Simulation summary

Compound & Case & Functional & Remark & Binding energy (positive if bound) relative to a free H atom (charge +1 before and after) [eV] \\
\hline
oxygen vacancy with incorporated hydrogen near the interface between amorphous SiO2 and the amorphous InGaZnO4 beneath it & 1.6 Å into the a-SiO2 from interface 1 & r2SCAN & one site in one model; a nearby site is lower; a lower state of another sort isn't counted; the passivant doesn't stay bonded at the defect; not checked against measurements & 4.22 \\